When one triplet O2 molecule in organosilicate glass (SiCOH) with CH3/Si = 1/3 (Si30C10O55H30 model) is calculated with r2SCAN+rVV10 (remark: not checked against measurements; the glass is a bond-switching model; the search can miss sites where the gas takes an electron or reacts), the solution energy at the lowest site (from the free gas, negative if bound, median over 5 cells) is -0.25 eV and the solution energy at the lowest site with zero-point energy (from the free gas, negative if bound, median over 5 cells) is -0.24 eV. We ran PBE0-D3(BJ) on r2SCAN+rVV10 geometries on one Kr atom in amorphous silicon oxycarbide with 9% C and no H (modelled as Si42C10O64) (remark: not checked against measurements; the glass is a bond-switching model) and found that its solution energy at the lowest site (from the free gas, negative if bound, median over 5 cells) is -0.35 eV. We ran r2SCAN+rVV10 on one He atom in organosilicate glass (SiCOH) with CH3/Si = 2/3 (Si27C18O45H54 model) (remark: not checked against measurements; the glass is a bond-switching model) and found that its solution energy at the lowest site (from the free gas, negative if bound, median over 5 cells) is -0.04 eV and its solution energy at the lowest site with zero-point energy (from the free gas, negative if bound, median over 5 cells) is -0.02 eV. We ran PBE0-D3(BJ) on r2SCAN+rVV10 geometries on one He atom in amorphous Si4O5N2 (remark: not checked against measurements; a learned potential made the glass) and found that its solution energy at the lowest site (from the free gas, negative if bound, median over 5 cells) is -0.04 eV. When one Cl2 molecule in amorphous hydrogenated silicon carbide (a-SiC:H) containing 42 at.% hydrogen (Si40C44H60 model) is calculated with r2SCAN on r2SCAN+rVV10 geometries (remark: not checked against measurements; the glass is a bond-switching model; for the intact gas, which may also react with the glass), the solution energy at the lowest site (from the free gas, negative if bound, median over 3 cells) is 0.22 eV. When one H2 molecule in hydrogenated amorphous silicon, with 10% H (modelled as H12Si108) is calculated with rev-vdW-DF2 on r2SCAN+rVV10 geometries (remark: not checked against measurements; a learned potential made the glass), the solution energy at the lowest site (from the free gas, negative if bound, median over 5 cells) is -0.01 eV. We ran rev-vdW-DF2 on r2SCAN+rVV10 geometries on one NH3 molecule in hydrogenated amorphous silicon carbonitride (SiCN:H) with 21% H (modelled as Si46N32C26H28) (remark: not checked against measurements; the glass is a bond-switching model; for the intact gas, which may also react with the glass; in some cells counted from a lower form of the glass) and found that its solution energy at the lowest site (from the free gas, negative if bound, median over 5 cells) is -0.54 eV. When one Ne atom in a-SiO2 with a low mass density is calculated with r2SCAN on r2SCAN+rVV10 geometries (remark: not checked against measurements; the glass is a bond-switching model), the solution energy at the lowest site (from the free gas, negative if bound, median over 5 cells) is -0.05 eV. When one N2 molecule in amorphous Al2O3 network is calculated with rev-vdW-DF2 on r2SCAN+rVV10 geometries (remark: not checked against measurements; a learned potential made the glass; for the intact gas, which may also react with the glass), the solution energy at the lowest site (from the free gas, negative if bound, median over 5 cells) is 1.00 eV. When one HF molecule in low-k organosilicate glass (SiCOH) with a 1:1 CH3:Si ratio (Si22C22O33H66 supercell) is calculated with PBE0-D3(BJ) on r2SCAN+rVV10 geometries (remark: not checked against measurements; the glass is a bond-switching model), the solution energy at the lowest site (from the free gas, negative if bound, median over 5 cells) is -0.48 eV. When one CO2 molecule in amorphous SiO2 with one OH group to six Si (modelled as Si36O75H6) is calculated with PBE0-D3(BJ) on r2SCAN+rVV10 geometries (remark: not checked against measurements; the glass is a bond-switching model), the solution energy at the lowest site (from the free gas, negative if bound, median over 5 cells) is -0.42 eV. When one HCl molecule in hydrogenated amorphous silicon carbonitride (SiCN:H) with 39% H (modelled as Si36N22C28H54) is calculated with r2SCAN+rVV10 (remark: not checked against measurements; the glass is a bond-switching model; for the intact gas, which may also react with the glass), the solution energy at the lowest site (from the free gas, negative if bound, median over 5 cells) is -0.47 eV and the solution energy at the lowest site with zero-point energy (from the free gas, negative if bound, median over 5 cells) is -0.43 eV. We ran r2SCAN+rVV10 on one CO2 molecule in SiOCN (amorphous, 11 at% H, model formula Si40O40N18C10H14) (remark: not checked against measurements; the glass is a bond-switching model; for the intact gas, which may also react with the glass) and found that its solution energy at the lowest site (from the free gas, negative if bound, median over 5 cells) is -0.54 eV and its solution energy at the lowest site with zero-point energy (from the free gas, negative if bound, median over 5 cells) is -0.51 eV. We ran rev-vdW-DF2 on r2SCAN+rVV10 geometries on one CH4 molecule in SiBCN (amorphous, 8 at% H, model formula Si28B24N54C8H10) (remark: not checked against measurements; the glass is a bond-switching model; for the intact gas, which may also react with the glass; in some cells counted from a lower form of the glass) and found that its solution energy at the lowest site (from the free gas, negative if bound, median over 5 cells) is -0.39 eV. We ran PBE0-D3(BJ) on r2SCAN+rVV10 geometries on one Ar atom in CH2-bridged OSG (SiCOH) with CH2 at 25% of the bridging sites (modeled as Si32C16O48H32) (remark: not checked against measurements; the glass is a bond-switching model) and found that its solution energy at the lowest site (from the free gas, negative if bound, median over 5 cells) is -0.23 eV. We ran r2SCAN+rVV10 on one HCl molecule in sp²-bonded a-BN (remark: not checked against measurements; the glass is a bond-switching model; for the intact gas, which may also react with the glass) and found that its solution energy at the lowest site (from the free gas, negative if bound, median over 5 cells) is -0.43 eV and its solution energy at the lowest site with zero-point energy (from the free gas, negative if bound, median over 5 cells) is -0.38 eV. We ran PBE0-D3(BJ) on r2SCAN+rVV10 geometries on one N2 molecule in amorphous Si3N4 network (remark: not checked against measurements; a learned potential made the glass; for the intact gas, which may also react with the glass) and found that its solution energy at the lowest site (from the free gas, negative if bound, median over 5 cells) is 1.11 eV. When one Ne atom in borophosphosilicate glass (Si28B6P4O75, B:P:Si = 3:2:14) is calculated with r2SCAN+rVV10 (remark: not checked against measurements; the glass is a bond-switching model), the solution energy at the lowest site (from the free gas, negative if bound, median over 5 cells) is -0.16 eV and the solution energy at the lowest site with zero-point energy (from the free gas, negative if bound, median over 5 cells) is -0.15 eV. When one Ar atom in amorphous AlN network is calculated with PBE0-D3(BJ) on r2SCAN+rVV10 geometries (remark: not checked against measurements; a learned potential made the glass; in some cells counted from a lower form of the glass), the solution energy at the lowest site (from the free gas, negative if bound, median over 5 cells) is 2.54 eV. When one H2O molecule in amorphous Ta3N5 is calculated with rev-vdW-DF2 on r2SCAN+rVV10 geometries (remark: not checked against measurements; a learned potential made the glass; for the intact gas, which may also react with the glass), the solution energy at the lowest site (from the free gas, negative if bound, median over 5 cells) is -0.52 eV. We ran r2SCAN on r2SCAN+rVV10 geometries on one HF molecule in PSG with a 1:8 P:Si atomic ratio (modeled as Si32P4O74) (remark: not checked against measurements; the glass is a bond-switching model) and found that its solution energy at the lowest site (from the free gas, negative if bound, median over 5 cells) is -0.65 eV. When one HCl molecule in hydrogenated amorphous carbon (a-C:H) with 36% H (modelled as C96H54) is calculated with r2SCAN on r2SCAN+rVV10 geometries (remark: not checked against measurements; the glass is a bond-switching model; for the intact gas, which may also react with the glass), the solution energy at the lowest site (from the free gas, negative if bound, median over 5 cells) is -0.19 eV. When one H2O molecule in amorphous Ga2O3 network is calculated with rev-vdW-DF2 on r2SCAN+rVV10 geometries (remark: not checked against measurements; a learned potential made the glass; for the intact gas, which may also react with the glass; in some cells a lower site may be missing), the solution energy at the lowest site (from the free gas, negative if bound, median over 5 cells) is -0.65 eV. When one Kr atom in amorphous ZrO2 is calculated with PBE0-D3(BJ) on r2SCAN+rVV10 geometries (remark: not checked against measurements; a learned potential made the glass), the solution energy at the lowest site (from the free gas, negative if bound, median over 5 cells) is 1.76 eV.